Q: What does MACE-MPA-0 (machine-learned potential) give for NbTaO5 [No. 31] (under uniaxial strain of +1% in the [010] direction)?
A: The ΔE vs. the undeformed cell is 0.874 meV atom⁻¹ and the uniaxial stress (+ tensile, − compressive) is 1.880 GPa.